With DFT-LDA, we obtain for Hg₃Mg₅S₇Se (P3m1) a hole mass (harmonic mean over directions) of 0.346 m_e.

With SOGGA11, we obtain for MoWSb₃ (Cm) a volume of 21.5 Å³ per atom.

Calculations on FeRhPt (I4mm) (shear strain of +3.6% between the [001] and [100] directions) with WC (remark: not the ground state) yield a density of states within about 0.2 eV of the Fermi level of 1.316 states/eV per atom, a mean Fermi velocity of 3.422 10⁵ m/s, a spin polarisation near the Fermi level of 25.59 % and a largest spin moment on one atom of 2.550 μB.

Calculations on Ba2CoZnO2S2 (P3m1) (+2.4% biaxial strain in the (0001) plane) with r²SCAN yield a lattice constant a of 4.149 Å, a lattice constant c of 11.64 Å, a density of 4.738 g/cm³, a mean distance to the nearest neighbour of 2.190 Å, a shortest distance from O to its first shell of neighbours of 1.838 Å and a longest distance from O to its first shell of neighbours of 1.880 Å.

Calculations on U2Nb (P6/mmm) with HSE yield a volume of 18.7 Å³ per atom.

With GGA-PBEsol, we obtain for Pt₁₀CdIn (Cmmm) ((001) biaxial strain, ε = -0.8%) a volume of 15.5 Å³ per atom.

Calculations on Y2C (R-3m) with GGA-PBEsol yield an elastic constant C13 of 21.92 GPa, an elastic constant C33 of 102.5 GPa, an elastic constant C44 of 11.54 GPa, a Poisson's ratio (Hill average) of 0.310, a longitudinal speed of sound in a polycrystal of 4.585 km/s and a transverse speed of sound in a polycrystal of 2.406 km/s.

Calculations on ilmenite-type ZnSnO3 (R-3) (+2.25% shear strain between [11-20] and [0001]) with B3LYP yield an onset of strong absorption (10 per μm) of 4.776 eV, a reflectance at 589 nm of 10.19 %, a refractive index at 589 nm of 1.938, an extinction coefficient at 589 nm of 0.000, a refractive index at 193 nm of 2.171 and an extinction coefficient at 193 nm of 0.384.